| formula | symmetry | system | method | result |
|---|---|---|---|---|
| Ag2ZnSiSe4 | I-4 | - | DFT-r2SCAN | formation energy per atom -0.5 eV atom⁻¹ |
| Ti2Si3 | Fmmm | (012) slab | DFT-r2SCAN | electron work function 4.3 eV |